DFT results

| formula | functional | d(O_ads–Ir_surf), shortest [Å] | d(C_ads–Ir_surf), shortest [Å] | longest intra-adsorbate C-C bond length [Å] | C-O bond length of the adsorbed species [Å] |
|---|---|---|---|---|---|
| CH$_{3}$C(O)CC(CH$_{3}$)O/Ir(111) | rev-vdW-DF2 | 2.07 | 2.17 | 1.50 | 1.27 |